First-principles data

We ran HSE06@PBE on Al₃P₂Sb in I4̄m2, no. 119 (+0.8% isotropic strain within the (001) plane) and found that its calculated smallest valence-to-conduction band gap at the same k-point is 1.840 eV.